First-principles data

| compound | case | method | remark | result |
|---|---|---|---|---|
| hexagonal ZnO (P63mc) with Lu substituting for 6.25% of the Zn atoms (2.6×10²¹ cm⁻³) | periodic array of neutral dopants, at the undoped r2SCAN lattice, no spin-orbit coupling | HSE06 on r2SCAN geometries | this method missed its lab check | height of the Fermi level above the valence band top 4.093 eV; absorption-edge blueshift 1.818 eV; electron conductivity effective mass 0.532 mₑ; ω<sub>p</sub> (unscreened) 2.62 eV |
| Si3Ge (P-4m2) with As on 3.12% of the Ge sites (3.8×10²⁰ cm⁻³) | ordered alloy, periodic array of neutral dopants, at the undoped r2SCAN lattice, no spin-orbit coupling | HSE06 on r2SCAN geometries | this method missed its lab check; the sampled k-points may miss some valleys | height of the Fermi level above the valence band top 1.135 eV; electron conductivity effective mass 0.412 mₑ; ω<sub>p</sub> (unscreened) 1.12 eV |
| Sn-doped InGaZnO<sub>4</sub> (R3m, 11.1% of In sites substituted, 1.4×10²¹ cm⁻³) | crystal with Ga and Zn in separate layers, periodic array of neutral dopants, at the undoped r2SCAN lattice, no spin-orbit coupling | r2SCAN meta-GGA | the same calculation in HSE06 missed its lab check | height of the Fermi level above the valence band top 2.940 eV; absorption-edge blueshift 1.204 eV; electron conductivity effective mass 0.471 mₑ; ω<sub>p</sub> (unscreened) 2.00 eV |
| F-43m GaAs containing 8.1×10²⁰ cm⁻³ of Se_As defects (3.7% of As sites) | periodic array of neutral dopants, at the undoped r2SCAN lattice, no spin-orbit coupling | LAK on r2SCAN geometries | the same calculation in HSE06 missed its lab check; the Fermi level is uncertain; the sampled k-points may miss some valleys | height of the Fermi level above the valence band top 2.034 eV; absorption-edge blueshift 0.664 eV |
| hexagonal GaN (P63mc) with Sn substituting for 6.25% of the Ga atoms (2.7×10²¹ cm⁻³) | periodic array of neutral dopants, at the undoped r2SCAN lattice, no spin-orbit coupling | TASK on r2SCAN geometries | the same calculation in HSE06 missed its lab check; the Fermi level is uncertain | height of the Fermi level above the valence band top 4.341 eV; absorption-edge blueshift 1.685 eV |
| ZnO (space group P6_3mc) doped with 5.9×10²⁰ cm⁻³ of Al replacing 1.39% of the Zn atoms | periodic array of neutral dopants, at the undoped r2SCAN lattice, no spin-orbit coupling | TASK on r2SCAN geometries | the same calculation in HSE06 missed its lab check | height of the Fermi level above the valence band top 2.837 eV; absorption-edge blueshift 0.863 eV; electron conductivity effective mass 0.399 mₑ; ω<sub>p</sub> (unscreened) 1.43 eV |
| tellurium-doped Si<sub>3</sub>Ge (P-4m2) with [Te_Ge] = 1.5×10²¹ cm⁻³ (12.5% of that sublattice) | ordered alloy, periodic array of neutral dopants, at the undoped r2SCAN lattice, no spin-orbit coupling | r2SCAN meta-GGA | the same calculation in HSE06 missed its lab check; the Fermi level is uncertain; the sampled k-points may miss some valleys | height of the Fermi level above the valence band top 1.080 eV |
| hexagonal ZnO (P63mc) with Hf substituting for 6.25% of the Zn atoms (2.6×10²¹ cm⁻³) | periodic array of neutral dopants, at the undoped r2SCAN lattice, no spin-orbit coupling | r2SCAN meta-GGA | the same calculation in HSE06 missed its lab check | height of the Fermi level above the valence band top 3.357 eV; absorption-edge blueshift 2.470 eV; electron conductivity effective mass 0.722 mₑ; ω<sub>p</sub> (unscreened) 3.18 eV |
| Bi-doped Si (Fd-3m, 9.2×10²⁰ cm⁻³, 1.85 at.% substitutional Bi) | periodic array of neutral dopants, at the undoped r2SCAN lattice, no spin-orbit coupling | LAK on r2SCAN geometries | the same calculation in HSE06 missed its lab check | height of the Fermi level above the valence band top 1.311 eV; electron conductivity effective mass 0.387 mₑ; ω<sub>p</sub> (unscreened) 1.81 eV |
| F-43m InAs containing 5.6×10²⁰ cm⁻³ of Te_As defects (3.12% of As sites) | periodic array of neutral dopants, at the undoped r2SCAN+rVV10 lattice, no spin-orbit coupling | TASK on r2SCAN geometries | the same calculation in HSE06 missed its lab check; the sampled k-points may miss some valleys | height of the Fermi level above the valence band top 1.918 eV; absorption-edge blueshift 1.389 eV; electron conductivity effective mass 0.264 mₑ; ω<sub>p</sub> (unscreened) 1.70 eV |
| InAs (F-43m) with S on 3.12% of the As sites (5.6×10²⁰ cm⁻³) | periodic array of neutral dopants, at the undoped r2SCAN+rVV10 lattice, no spin-orbit coupling | LAK on r2SCAN geometries | the same calculation in HSE06 missed its lab check; the sampled k-points may miss some valleys | height of the Fermi level above the valence band top 1.754 eV; absorption-edge blueshift 1.273 eV; electron conductivity effective mass 0.258 mₑ; ω<sub>p</sub> (unscreened) 1.72 eV |
| arsenic-doped Si<sub>3</sub>Ge (P-4m2) with [As_Ge] = 1.5×10²¹ cm⁻³ (12.5% of that sublattice) | ordered alloy, periodic array of neutral dopants, at the undoped r2SCAN lattice, no spin-orbit coupling | HSE06 on r2SCAN geometries | this method missed its lab check; the sampled k-points may miss some valleys | height of the Fermi level above the valence band top 1.370 eV; electron conductivity effective mass 0.436 mₑ; ω<sub>p</sub> (unscreened) 2.18 eV |